Calculated properties

rVV10 run on alpha-KrF2, at 8 GPa (remark: without LO-TO splitting) finished: highest Γ-point phonon frequency = 481 cm⁻¹
GGA-PBEsol run on SrCaTe6 (P-4) finished: lowest optical phonon frequency at Γ (imaginary shown as negative) = 26.79 cm⁻¹
SevenNet-l3i5+D3(BJ) (machine-learned potential) run on CdHgSeTe (R3m) finished: volume = 32.0 Å³/atom
HSE run on delafossite CuGaO2 (R-3m), +1% biaxial strain in the (10-10) plane, other dimensions held finished: mean distance to the closest neighbouring atom = 1.904 Å, minimum first-shell distance around Ga = 1.995 Å, longest Ga bond length in the first coordination shell = 2.007 Å
r²SCAN run on Ga2SbAs (R3m), 2 + 2 superlattice finished: volume = 25.8 Å³/atom
GGA-PBEsol run on MgInAlSe4 (I-4) (remark: without LO-TO splitting) finished: highest Γ-point phonon frequency = 363 cm⁻¹
GGA-PBEsol run on IrInS (Pmn21) (remark: doubtful) finished: εs = 32.2
r2SCAN+rVV10 run on hexagonal GeSb4Te7 (P-3m1), +0.8% uniaxial strain along [1-100] finished: strain energy per atom = 0.392 meV/atom, uniaxial stress (tension positive) = 0.497 GPa
GGA-PBEsol run on LiCaBO3 (P-1) finished: compression modulus = 79 GPa
PET-OMAD-S (machine-learned potential) run on WNbSi2 (P4mm) finished: GH = 97.30 GPa, aggregate Young's modulus Y (VRH) = 250.1 GPa, c11 = 277.3 GPa, c12 = 149.7 GPa, c13 = 146.5 GPa, c33 = 310.4 GPa
DFT-LDA run on MgHg3Se3Te (P3m1) (remark: doubtful: it includes the strain energy of another functional's geometry) finished: formation energy = -0.42 eV/atom
r²SCAN run on Th4N4Cl3F (Cm) finished: hole effective mass (harmonic mean over directions) = 1.074 mₑ, max. Γ phonon freq. (computed cell) = 614.6 cm⁻¹
MACE-MPA-0 (machine-learned potential) run on NaLiSe (R-3m) finished: volume = 21.2 Å³/atom
r²SCAN run on half-Heusler LiCdSb finished: formation energy = -0.49 eV/atom
r²SCAN run on Mg3BN3 (P4/mmm), +2.4% uniaxial strain along [110], other dimensions held finished: strain energy per atom = 3.380 meV/atom, uniaxial stress (tension positive) = 4.368 GPa
PET-OMat-S (machine-learned potential) run on SrGe2S3 (P-3m1) finished: formation energy = -0.79 eV/atom